Computed values

formula, symmetry, system, method, result
TiGe, P4/mmm, -, rev-vdW-DF2, density of states within about 0.2 eV of the Fermi level 0.575 states/eV per atom; mean Fermi velocity 3.935 10⁵ m/s
In3MgBa, #119, "(001) biaxial strain, ε = +0.5%", r2SCAN-L, "density of states within about 0.2 eV of the Fermi level 0.339 states/eV per atom; mean in-plane stress, positive in tension 0.396 GPa"
AlGa4P2Sb3, #160, -, r2SCAN, density of states within about 0.2 eV of the Fermi level 0.023 states/eV per atom
WTaSe2Te2, #156, -, r2SCAN+rVV10, density of states within about 0.2 eV of the Fermi level 0.484 states/eV per atom
SnNiCa, #129, -, HSE06, density of states within about 0.2 eV of the Fermi level 0.536 states/eV per atom
CoSc3, #194, -, PBEsol, density of states within about 0.2 eV of the Fermi level 1.446 states/eV per atom
Rh3TiHf2, #123, -, PBEsol, "density of states within about 0.2 eV of the Fermi level 0.971 states/eV per atom; Drude plasma energy (in the basal plane) 5.297 eV; resistivity times mean free path, ρλ (in the basal plane) 7.535 10⁻¹⁶ Ω m²"
Al2BaC2, #164, constrained to the SrAl2C2 lattice, r2SCAN, density of states within about 0.2 eV of the Fermi level 0.121 states/eV per atom
AgAu5, #189, shear strain of +1.5% between the [0001] and [11-20] directions, r2SCAN, density of states within about 0.2 eV of the Fermi level 0.268 states/eV per atom; energy relative to the unstrained cell 0.258 meV/atom; shear stress 0.300 GPa
rhodium aluminide, #67, -, PBEsol, density of states within about 0.2 eV of the Fermi level 0.528 states/eV per atom
Li3Ba, #47, -, HSE06, density of states within about 0.2 eV of the Fermi level 0.640 states/eV per atom; mean Fermi velocity 3.985 10⁵ m/s
MgAgSr2, #123, constrained to the Sr2AgZn lattice, r2SCAN, "density of states within about 0.2 eV of the Fermi level 0.889 states/eV per atom; Drude plasma energy (mean over directions) 5.065 eV; Drude plasma energy (in the basal plane) 5.064 eV; Drude plasma energy (along c) 5.066 eV; resistivity times mean free path, ρλ (mean over directions) 12.11 10⁻¹⁶ Ω m²; resistivity times mean free path, ρλ (in the basal plane) 11.96 10⁻¹⁶ Ω m²"
AgAu3Sc2, #99, -, HSE06, density of states within about 0.2 eV of the Fermi level 0.290 states/eV per atom
NiCuMo2, #25, -, HSE06, density of states within about 0.2 eV of the Fermi level 0.455 states/eV per atom; mean Fermi velocity 4.582 10⁵ m/s
TaHfWMo, P4mm, -, r2SCAN, "density of states within about 0.2 eV of the Fermi level 1.169 states/eV per atom; mean Fermi velocity 4.854 10⁵ m/s; Drude plasma energy (mean over directions) 7.311 eV; Drude plasma energy (in the basal plane) 7.450 eV; Drude plasma energy (along c) 7.025 eV; resistivity times mean free path, ρλ (mean over directions) 5.522 10⁻¹⁶ Ω m²"
Au3Al, #221, -, r2SCAN+D3(BJ), density of states within about 0.2 eV of the Fermi level 0.297 states/eV per atom; mean Fermi velocity 11.85 10⁵ m/s